MoZrLi₂O₆ (space group R3, #146) / PBEsol / formation energy -2.50 eV atom⁻¹
MoWSi₄ (space group P4/mmm, #123) / PBEsol / formation energy -0.52 eV atom⁻¹
AgCoAs₂ (space group P-3m1, #164) / PBE / formation energy -0.05 eV atom⁻¹
SrMg2CO (space group P3m1) / PBEsol / formation energy -0.75 eV atom⁻¹
Zn₇MgS₈ (space group P3m1, #156) / PBE / formation energy -0.88 eV atom⁻¹
WMoS2Se2 (space group Cm) / LDA (remark: doubtful: it includes the strain energy of another functional's geometry) / formation energy -0.85 eV atom⁻¹
Ni₉PtCo₂ (space group P-3m1, #164) / PBE / formation energy -0.01 eV atom⁻¹
MoReS2Se2 (space group Cm), sheet, 1 layer / PBE+D3(BJ) / formation energy -0.45 eV atom⁻¹